Calculated properties

niobium cobalt arsenide NbCoAs (space group Pnma, No. 62), (010) surface, slab thickness = 5.6 Å by HSE06 (remark: doubtful: it includes the strain energy of another functional's geometry) → γ_surf 2.29 J m-2
La2PdAl2 (space group C2/m), (110) surface, 8.4 Å film by PBEsol → γ_surf 1.17 J m-2
(010) SrLaAuSTe2 surface (space group Cmcm, No. 63), slab thickness = 21.6 Å by r2SCAN+SOC (remark: doubtful: it includes the strain energy of another functional's geometry) → γ_surf 0.58 J m-2
uranium ruthenium boride URuB4 (space group Cmmm, No. 65), (010) surface, slab thickness = 4.7 Å by HSE06 (remark: doubtful: it includes the strain energy of another functional's geometry) → γ_surf 3.10 J m-2
francium lutetium sulfide FrLuS2 (space group P6_3/mmc, No. 194), (11-20) surface, slab thickness = 7.9 Å by HSE12 (remark: doubtful: it includes the strain energy of another functional's geometry) → γ_surf 0.44 J m-2
Ta3Ru (space group Fm-3m), (110) surface, 6.8 Å film by r2SCAN+SOC (remark: doubtful: it includes the strain energy of another functional's geometry) → γ_surf 2.83 J m-2
YScAu2Ga2 intermetallic (space group P-3m1, No. 164), (11-20) surface, slab thickness = 8.8 Å by r2SCAN+SOC → γ_surf 1.57 J m-2
scandium palladium oxide Sc3PdO (space group I4/mcm, No. 140), (100) surface, slab thickness = 6.0 Å by SevenNet-l3i5 (machine-learned potential) → γ_surf 0.86 J m-2
MgLa2Co2 (space group Immm), (010) surface, 11.4 Å film by r2SCAN+rVV10 → γ_surf 1.05 J m-2
TiTa2Ru4Al intermetallic (space group R-3m, No. 166), (11-20) surface, slab thickness = 8.7 Å by r2SCAN+SOC (remark: doubtful: it includes the strain energy of another functional's geometry) → γ_surf 2.64 J m-2
La2PdCuGe2 (space group P-6m2), (11-20) surface, 8.6 Å film by PET-OMat-S (machine-learned potential) → γ_surf 1.12 J m-2
V3Rh2 intermetallic (space group I4/mmm, No. 139), (101) surface, slab thickness = 8.6 Å by PET-MAD-S 1.6 (machine-learned potential) → γ_surf 3.13 J m-2
Hf5MnRh4 intermetallic (space group P4/mmm, No. 123), (110) surface, slab thickness = 6.8 Å by PBEsol → γ_surf 1.98 J m-2
(010) Cu2ZnSiO4 surface (space group C2/m, No. 12), slab thickness = 4.2 Å by HSE06 → γ_surf 0.90 J m-2
palladium bismuth telluride Pd7BiTe2 (space group I4/mmm, No. 139), (100) surface, slab thickness = 8.7 Å by r2SCAN → γ_surf 0.46 J m-2
Ru4Pt3 intermetallic (space group I4/mmm, No. 139), (110) surface, slab thickness = 9.5 Å by r2SCAN+D3(BJ)-ATM+SOC (remark: doubtful: it includes the strain energy of another functional's geometry) → γ_surf 3.09 J m-2
Au2In intermetallic (space group I4/mcm, No. 140), (101) surface, slab thickness = 11.4 Å by GAM (remark: doubtful: it includes the strain energy of another functional's geometry) → γ_surf 0.30 J m-2
(110) rocksalt cerium(III) nitride surface, slab thickness = 3.5 Å by PET-OMat-S (machine-learned potential) → γ_surf 0.92 J m-2
Pt2Cu intermetallic (space group Pnma, No. 62), (001) surface, slab thickness = 4.1 Å by PET-OMAD-S (machine-learned potential) → γ_surf 1.92 J m-2
Ta4Mo3 (space group R3m), (11-20) surface, 6.8 Å film by HSE06 (remark: doubtful: it includes the strain energy of another functional's geometry) → γ_surf 2.97 J m-2
(100) CaFePN surface (space group P4/nmm, No. 129), slab thickness = 3.6 Å by HSE06 (remark: doubtful: it includes the strain energy of another functional's geometry) → γ_surf 1.21 J m-2
Fe3Co4 intermetallic (space group I4/mmm, No. 139), (101) surface, slab thickness = 8.3 Å by MACE-MPA-0 (machine-learned potential) → γ_surf 2.61 J m-2
indium bismuth telluride InBi3Te4 (space group I4/mmm, No. 139), (100) surface, slab thickness = 6.4 Å by HSE06 (remark: doubtful: it includes the strain energy of another functional's geometry) → γ_surf 0.20 J m-2
Co3CuAl2 intermetallic (space group P4mm, No. 99), (110) surface, slab thickness = 7.9 Å by r2SCAN+rVV10 (remark: doubtful: it includes the strain energy of another functional's geometry) → γ_surf 2.03 J m-2
(11-20) Ga3B2P3Sb2 surface (space group R3m, No. 160), slab thickness = 3.8 Å by LDA (remark: doubtful: it includes the strain energy of another functional's geometry) → γ_surf 0.52 J m-2
IrCo3Ni2 intermetallic (space group P3m1, No. 156), (11-20) surface, slab thickness = 5.1 Å by HISS (remark: doubtful: it includes the strain energy of another functional's geometry) → γ_surf 1.77 J m-2
(11-20) TaSi2C3 surface (space group P3m1, No. 156), slab thickness = 4.2 Å by r2SCAN → γ_surf 1.25 J m-2
MgPdAu6 intermetallic (space group Fmmm, No. 69), (110) surface, slab thickness = 4.7 Å by HSE06 (remark: doubtful: it includes the strain energy of another functional's geometry) → γ_surf 0.87 J m-2
Ba2RhNi (space group R3m), (11-20) surface, 4.2 Å film by HISS (remark: doubtful: it includes the strain energy of another functional's geometry) → γ_surf 0.33 J m-2
MgCN2 (space group R-3m), (11-20) surface, 9.8 Å film by PBEsol → γ_surf 0.73 J m-2
barium vanadium fluoride BaVF6 (space group R-3m, No. 166), (11-20) surface, slab thickness = 3.7 Å by HSE06 → γ_surf 0.23 J m-2
FePt3Ga intermetallic (space group C2/c, No. 15), (010) surface, slab thickness = 7.2 Å by HSEsol (remark: doubtful: it includes the strain energy of another functional's geometry) → γ_surf 2.18 J m-2